Calculated properties

We ran DFT-r2SCAN on Bi3PtNi (#11) (uniaxial strain ε = -0.75% along [001]) and found that its lattice parameter a is 7.575 Å, its unit-cell parameter b is 4.114 Å, its c lattice constant is 7.579 Å, its crystallographic density Dx is 12.46 g/cm³, its average distance from each atom to its closest neighbor is 2.738 Å and its shortest center-to-vertex distance in the Ni coordination polyhedron is 2.592 Å.

We ran EAM (force field) on AgNiMg2 (#225) and found that its lowest optical phonon frequency at Γ (imaginary shown as negative) is 117.6 cm^-1.